DFT results

At the HSE06 on r²SCAN geometries level, a Zn atom (bonded to 4 O; 2.25 Å from the defect) at an O vacancy with one H 3.9 Å away (charge -1; as H on metal; the missing O was bonded to 1 In and 2 Ga; the metals nearest to the vacant site are In at 1.4 Å, Ga at 1.7 Å, Zn at 2.2 Å, Ga at 2.8 Å and Zn at 3.6 Å) in amorphous phase of In-Ga-Zn-O with 1:2:1 cation stoichiometry (remark: such values missed their lab check; a learned potential made the glass; metals trap two of the electrons, and in HSE06 such forms are almost never as stable as charge +1) shows a QCC C_Q for Zn-67 of -23.6 MHz.